[DFT-PBEsol] trigonal In2Al6As7P (P3m1): calculated smallest direct gap = 0.922 eV
[MS2] rhombohedral FrCrS2 (R-3m): hole mass (harmonic mean over directions) = 0.707 m_e, largest spin moment on one atom = 2.980 μB
[DFT-HSE06] rhombohedral Cd6Au (R-3): lowest optical phonon at the zone centre (negative if imaginary) = 34.07 cm⁻¹
[DFT (LDA)] tetragonal MgCd2ZnTe4 (P-42m): volume = 30.9 Å³ per atom
[DFT-PBEsol] hexagonal Ta4InSnC2 (P-6m2): formation energy = -0.45 eV per atom
[r2SCAN+SOC] CaCrCl6 (R-3): net magnetic moment = 0.25 μB per atom
[DFT (LDA)] orthorhombic MoW3Te8 (Imm2): calculated band gap = 0.77 eV
[BEEF-vdW] rhombohedral Ta2Zn2C (R-3m), using the Ta2Au2C cell parameters: density of states within about 0.2 eV of the Fermi level = 0.474 states/eV per atom